gadolinium molybdate (Gd2Mo3O12) in Ia-3d, #230 / r²SCAN (remark: the magnetic order is undecided) / largest atomic moment: 6.86 μB / magnetisation: 0.00 T / lead of parallel spins over the best other order: 0.0 meV per magnetic atom